When the gas-phase dissociative ionization e⁻ + YCl2(OEt) → YCl2 + OEt⁺ (rearranged) + 2 e⁻ is calculated with B2GP-PLYP-D3(BJ)//ωB97X-D3(BJ) (remark: not checked against measurements), the thermochemical threshold at 0 K is 11.33 eV.
We ran ωB97M-V//ωB97X-D3(BJ) on the gas-phase electron-impact dissociative ionization e + RuBr2(CO)4 → RuBr(CO)4⁺ + Br + 2e (remark: not checked against measurements) and found that its thermochemical threshold at 0 K is 10.16 eV.
We ran ωB97M-V//ωB97X-D3(BJ) on the gas-phase electron-impact dissociative ionization e + CBr3 → CBr2⁺ + Br + 2e (remark: not checked against measurements) and found that its thermochemical threshold at 0 K is 11.04 eV.
We ran r2SCAN-D4//ωB97X-D3(BJ) on the gas-phase dissociative electron attachment e⁻ + MoO2Cl(NH2) → MoO2(NH2)⁻ + Cl (remark: not checked against measurements) and found that its thermochemical threshold at 0 K is 3.04 eV.
We ran B2GP-PLYP-D3(BJ)//ωB97X-D3(BJ) on electron-induced dipolar dissociation (DD) of an isolated Ti(SH) molecule into Ti⁺ and [SH]⁻ (remark: not checked against measurements) and found that its thermochemical threshold at 0 K is 7.68 eV.
We ran B2GP-PLYP-D3(BJ)//ωB97X-D3(BJ) on the gas-phase dissociative ionization e⁻ + P(tBu) → P + tBu⁺ + 2 e⁻ (remark: not checked against measurements) and found that its thermochemical threshold at 0 K is 9.08 eV.
When the gas-phase ion-pair formation e⁻ + Ni(CO)(PH3) → Ni(PH3)⁻ + CO⁺ + e⁻ is calculated with PBE0-D3(BJ)//ωB97X-D3(BJ) (remark: not checked against measurements; the double hybrid and the other functionals disagree), the thermochemical threshold at 0 K is 15.68 eV.
When the gas-phase DEA reaction CF3CHF + e⁻ → C2HF3 + F⁻ (parent molecule: 1,2,2,2-tetrafluoroethyl radical) is calculated with ωB97M-V//ωB97X-D3(BJ) (remark: not checked against measurements), the thermochemical threshold at 0 K is -0.44 eV.
When the gas-phase dissociative electron attachment e⁻ + SnH(OMe) → SnH⁻ + OCH3 is calculated with CCSD(T)//ωB97X-D3(BJ) (remark: not checked against measurements), the thermochemical threshold at 0 K is 2.17 eV.
When the gas-phase ion-pair formation e⁻ + MoO2Cl(OEt) → MoO2(OEt)⁺ + Cl⁻ + e⁻ is calculated with PBE0-D3(BJ)//ωB97X-D3(BJ) (remark: not checked against measurements), the thermochemical threshold at 0 K is 9.26 eV.
When the gas-phase ion-pair formation e⁻ + ZnCl(OEt) → Zn(OEt)⁺ + Cl⁻ + e⁻ is calculated with PBE0-D3(BJ)//ωB97X-D3(BJ) (remark: not checked against measurements), the thermochemical threshold at 0 K is 9.06 eV.
We ran r2SCAN-D4//ωB97X-D3(BJ) on the gas-phase ion-pair formation e⁻ + Si(NMe2)(OH) → Si(NMe2)⁺ + OH⁻ + e⁻ (remark: not checked against measurements) and found that its thermochemical threshold at 0 K is 9.93 eV.